First-principles data

PBEsol run on Ta₄C₃ (space group R3̄m), on the lattice of Hf4C3 finished: elastic constant C33 = 274.3 GPa, elastic constant C44 = 104.3 GPa, Poisson's ratio (Hill average) = 0.171, longitudinal speed of sound in a polycrystal = 4.881 km/s, transverse speed of sound in a polycrystal = 3.074 km/s, elastic Debye temperature = 419.0 K
r2SCAN run on Ga₄ZnNi₃Sr₂ (space group P4̄m2) finished: elastic constant C33 = 96.73 GPa, elastic constant C44 = 35.74 GPa, Poisson's ratio (Hill average) = 0.356, longitudinal speed of sound in a polycrystal = 4.245 km/s, transverse speed of sound in a polycrystal = 2.007 km/s, elastic Debye temperature = 255.6 K
PBEsol run on Sr2AuCuP2 (space group P-6m2) finished: elastic constant C33 = 93.69 GPa, elastic constant C44 = 38.38 GPa, Poisson's ratio (Hill average) = 0.255, longitudinal speed of sound in a polycrystal = 4.505 km/s, transverse speed of sound in a polycrystal = 2.582 km/s, elastic Debye temperature = 307.7 K
r2SCAN run on CoNb₅Si₂ (space group P4̄m2) finished: elastic constant C33 = 397.4 GPa, elastic constant C44 = 53.18 GPa, Poisson's ratio (Hill average) = 0.317, longitudinal speed of sound in a polycrystal = 6.265 km/s, transverse speed of sound in a polycrystal = 3.240 km/s, elastic Debye temperature = 432.5 K
PBEsol run on Sc2Ag2Cu2InSn (space group P-4m2) finished: elastic constant C33 = 128.6 GPa, elastic constant C44 = 64.09 GPa, Poisson's ratio (Hill average) = 0.351, longitudinal speed of sound in a polycrystal = 4.373 km/s